Computed values

| formula | space group | case | method | DOS within ~0.2 eV of EF [states/eV per atom] |
|---|---|---|---|---|
| ScPd5Zn4 | P4/mmm | (110) surface, 9.0 Å film | SOGGA | 0.339 |